First-principles data

PBEsol predicts that Ta2Ti3Nb4 (Fmmm) (remark: doubtful: the cell and its end members may not have kept one structure) has an energy of mixing from Ta5Nb4 and Ti5Nb4 in the Fmmm structure of 25.10 meV/atom.